DFT results

LAK on r2SCAN geometries gives a Ga atom (bonded to 4 O; 3.93 Å from the defect) at an O vacancy (charge 0; the missing O was bonded to 3 Ga; nearest metals Ga at 1.4 Å, Ga at 1.7 Å, Ga at 2.4 Å, Ga at 3.5 Å and In at 3.6 Å) in amorphous In-Ga-Zn oxide (In:Ga:Zn = 1:4:1) (remark: such values missed their lab check; a learned potential made the glass) a quadrupole coupling C_Q of ⁷¹Ga of -17.0 MHz.
LAK on r2SCAN geometries predicts that a Ga atom (bonded to 5 O; 3.33 Å from the defect) at an O vacancy (charge 0; the missing O was bonded to 2 Ga and 1 Zn; nearest metals Ga at 1.4 Å, Zn at 1.8 Å, Ga at 2.0 Å, Zn at 3.1 Å and Zn at 3.2 Å) in amorphous GaZnO_x (Ga/Zn = 1/1) (remark: such values missed their lab check; a learned potential made the glass) has a quadrupole coupling C_Q of ⁷¹Ga of -21.9 MHz.
LAK on r2SCAN geometries predicts that a Ga atom (bonded to 4 O; to 5 O without the defect; 2.45 Å from the defect) at an O vacancy holding one H (charge -1; as H on metal; the missing O was bonded to 2 In and 2 Ga; nearest metals Ga at 1.8 Å, In at 2.4 Å, Ga at 2.5 Å, In at 3.1 Å and In at 3.3 Å) in amorphous 2:3:1 indium-gallium-zinc oxide (remark: such values missed their lab check; a learned potential made the glass; it may ionize in a larger cell; metals trap two of the electrons, and in HSE06 such forms are almost never as stable as charge +1) has a quadrupole coupling C_Q of ⁷¹Ga of -10.5 MHz.
r²SCAN gives a Ga atom (bonded to 4 O; 3.81 Å from the defect) at an O vacancy holding one H (charge -1; as H on metal; the missing O was bonded to 2 Ga and 1 Zn; nearest metals Ga at 1.5 Å, Ga at 1.7 Å, Zn at 2.1 Å, Zn at 3.2 Å and Zn at 3.4 Å) in amorphous In-Ga-Zn oxide (In:Ga:Zn = 1:1:2) (remark: such values missed their lab check; a learned potential made the glass; metals trap two of the electrons, and in HSE06 such forms are almost never as stable as charge +1) a quadrupole coupling C_Q of ⁷¹Ga of -8.6 MHz and a field-gradient asymmetry η of 0.87.
HSE06 on r2SCAN geometries gives a Ga atom (neighbours O at 1.79, 1.80, 1.83 and 1.95 Å; nearest metal In at 3.02 Å; 2.36 Å from the defect) at interstitial H (charge +1; as a hydroxyl; nearest metals Ga at 2.4 Å, In at 2.5 Å, In at 2.8 Å, In at 2.9 Å and In at 3.0 Å) in amorphous 3:2:1 indium-gallium-zinc oxide (remark: such values missed their lab check; a learned potential made the glass) a quadrupole coupling C_Q of ⁷¹Ga of 28.1 MHz and a field-gradient asymmetry η of 0.53.
r²SCAN gives a Ga atom (bonded to 4 O at 1.79 to 2.00 Å) in amorphous InGaO_x (In/Ga = 1/5) (quenched sample no. 4, free of defects) (remark: such values missed their lab check; a learned potential made the glass) a quadrupole coupling C_Q of ⁷¹Ga of -26.7 MHz and a field-gradient asymmetry η of 0.73.
r²SCAN gives a Ga atom (bonded to 4 O at 1.83 to 1.87 Å) in amorphous InGaO_x (In/Ga = 1/2) (quenched sample no. 8, free of defects) (remark: such values missed their lab check; a learned potential made the glass) a quadrupole coupling C_Q of ⁷¹Ga of -12.1 MHz and a field-gradient asymmetry η of 0.54.
LAK on r2SCAN geometries gives a Ga atom (bonded to 5 O; 3.48 Å from the defect) at interstitial H (charge -1; as H on metal; nearest metals Zn at 1.6 Å, Zn at 1.7 Å, Zn at 2.8 Å, Ga at 3.0 Å and Zn at 3.1 Å) in amorphous GaZnO_x (Ga/Zn = 2/1) (remark: such values missed their lab check; a learned potential made the glass; usually not the lowest form at this charge) a quadrupole coupling C_Q of ⁷¹Ga of -26.2 MHz.
LAK on r2SCAN geometries predicts that a Ga atom (bonded to 4 O; 3.75 Å from the defect) at an O vacancy holding one H (charge -1; as H on metal; the missing O was bonded to 1 In, 1 Ga and 1 Zn; nearest metals Ga at 1.5 Å, Zn at 1.9 Å, In at 2.0 Å, Zn at 3.4 Å and Zn at 3.7 Å) in amorphous 2:1:2 indium-gallium-zinc oxide (remark: such values missed their lab check; a learned potential made the glass; it may ionize in a larger cell; metals trap two of the electrons, and in HSE06 such forms are almost never as stable as charge +1) has a quadrupole coupling C_Q of ⁷¹Ga of -20.0 MHz.
HSE06 on r2SCAN geometries gives a Ga atom (bonded to 4 O at 1.81 to 1.88 Å) in amorphous 2:1:3 indium-gallium-zinc oxide (quenched sample no. 4, free of defects) (remark: such values missed their lab check; a learned potential made the glass) a quadrupole coupling C_Q of ⁷¹Ga of 17.4 MHz.
HSE06 on r2SCAN geometries gives a Ga atom (bonded to 4 O; 3.53 Å from the defect) at interstitial H (charge +1; as a hydroxyl; nearest metals Ga at 2.5 Å, Ga at 2.6 Å, Ga at 3.1 Å, Ga at 3.4 Å and Ga at 3.5 Å) in amorphous Ga-Zn oxide (Ga:Zn = 5:1) (remark: such values missed their lab check; a learned potential made the glass) a quadrupole coupling C_Q of ⁷¹Ga of -17.9 MHz.
LAK on r2SCAN geometries gives a Ga atom (bonded to 4 O; 3.65 Å from the defect) at two interstitial H from a split H2 (charge 0; as one H on metal and a hydroxyl; the metals nearest to either H are In at 1.8 Å, Ga at 2.3 Å, In at 2.7 Å, In at 2.7 Å and In at 2.8 Å) in amorphous InGaO_x (In/Ga = 1/1) (remark: such values missed their lab check; a learned potential made the glass) a quadrupole coupling C_Q of ⁷¹Ga of -17.5 MHz.
LAK on r2SCAN geometries predicts that a Ga atom (bonded to 4 O; 3.77 Å from the defect) at an O vacancy holding two H (charge 0; as two H on metals; the missing O was bonded to 1 In, 2 Ga and 1 Zn; nearest metals Ga at 1.7 Å, Zn at 1.8 Å, In at 2.2 Å, Ga at 3.1 Å and In at 3.7 Å) in amorphous 2:1:1 indium-gallium-zinc oxide (remark: such values missed their lab check; a learned potential made the glass) has a quadrupole coupling C_Q of ⁷¹Ga of 16.1 MHz.
LAK on r2SCAN geometries gives a Ga atom (bonded to 4 O; 3.24 Å from the defect) at interstitial H (charge -1; as a hydroxyl; nearest metals In at 2.6 Å, In at 2.6 Å, In at 3.0 Å, In at 3.0 Å and Ga at 3.2 Å) in amorphous InGaO_x (In/Ga = 3/1) (remark: such values missed their lab check; a learned potential made the glass; it may ionize in a larger cell; metals trap two of the electrons, and in HSE06 such forms are almost never as stable as charge +1; includes a lasting rearrangement of the glass) a quadrupole coupling C_Q of ⁷¹Ga of 25.3 MHz.
LAK on r2SCAN geometries predicts that a Ga atom (bonded to 5 O; to 4 O without the defect; 3.85 Å from the defect) at an O vacancy with one H 3.0 Å away (charge -1; as H on metal; the missing O was bonded to 1 In, 1 Ga and 1 Zn; the metals nearest to the vacant site are Zn at 1.6 Å, In at 2.0 Å, Ga at 2.5 Å, Zn at 3.1 Å and Zn at 3.5 Å) in a-InGaZnO4 (cooling rate 270 K/ps) (remark: such values missed their lab check; a learned potential made the glass; it may ionize in a larger cell; metals trap two of the electrons, and in HSE06 such forms are almost never as stable as charge +1; includes a lasting rearrangement of the glass; the sign means little, as η is near 1) has a quadrupole coupling C_Q of ⁷¹Ga of -16.7 MHz.
r²SCAN predicts that a Ga atom (neighbours O at 1.85, 1.87 and 1.87 Å; H at 1.58 Å; nearest metal Ga at 2.88 Å; 1.58 Å from the defect) at interstitial H (charge -1; as H on metal; nearest metals Ga at 1.6 Å, In at 2.3 Å, In at 2.9 Å, In at 3.5 Å and In at 3.6 Å) in amorphous InGaO_x (In/Ga = 2/1) (remark: such values missed their lab check; a learned potential made the glass; usually not the lowest form at this charge; includes a lasting rearrangement of the glass) has a quadrupole coupling C_Q of ⁷¹Ga of -22.6 MHz and a field-gradient asymmetry η of 0.52.
LAK on r2SCAN geometries predicts that a Ga atom (bonded to 4 O; 3.42 Å from the defect) at interstitial H (charge -1; as H on metal; nearest metals Zn at 1.7 Å, In at 1.8 Å, In at 2.8 Å, In at 2.8 Å and Ga at 3.4 Å) in amorphous 3:1:2 indium-gallium-zinc oxide (remark: such values missed their lab check; a learned potential made the glass; usually not the lowest form at this charge) has a quadrupole coupling C_Q of ⁷¹Ga of 19.4 MHz.
r²SCAN predicts that a Ga atom (bonded to 6 O; 3.83 Å from the defect) at an O vacancy (charge 0; the missing O was bonded to 3 Ga; nearest metals Ga at 1.4 Å, Ga at 1.5 Å, Ga at 2.8 Å, Ga at 3.2 Å and Ga at 3.3 Å) in amorphous Ga2O3 (remark: such values missed their lab check; a learned potential made the glass) has a quadrupole coupling C_Q of ⁷¹Ga of -21.5 MHz and a field-gradient asymmetry η of 0.42.
HSE06 on r2SCAN geometries gives a Ga atom (with a share of the trapped electrons; neighbours O at 1.83, 1.88 and 1.97 Å; nearest metal Ga at 2.42 Å; 1.53 Å from the defect) at an O vacancy (charge 0; the missing O was bonded to 2 Ga and 1 Zn; nearest metals Ga at 1.3 Å, Ga at 1.5 Å, Zn at 2.6 Å, Zn at 3.1 Å and Zn at 3.1 Å) in amorphous GaZnO_x (Ga/Zn = 1/5) (remark: such values missed their lab check; a learned potential made the glass) a quadrupole coupling C_Q of ⁷¹Ga of -23.2 MHz and a field-gradient asymmetry η of 0.79.
HSE06 on r2SCAN geometries predicts that a Ga atom (bonded to 4 O at 1.81 to 1.89 Å) in amorphous 1:2:1 indium-gallium-zinc oxide (quenched sample no. 7, free of defects) (remark: such values missed their lab check; a learned potential made the glass) has a quadrupole coupling C_Q of ⁷¹Ga of 20.2 MHz.
r²SCAN predicts that a Ga atom (bonded to 4 O; 3.98 Å from the defect) at an O vacancy (charge +2; the missing O was bonded to 2 Ga and 2 Zn; nearest metals Zn at 2.1 Å, Ga at 2.5 Å, Zn at 2.5 Å, Ga at 3.3 Å and Ga at 3.3 Å) in amorphous In-Ga-Zn oxide (In:Ga:Zn = 1:3:6) (remark: such values missed their lab check; a learned potential made the glass; includes a lasting rearrangement of the glass) has a quadrupole coupling C_Q of ⁷¹Ga of 16.8 MHz and a field-gradient asymmetry η of 0.32.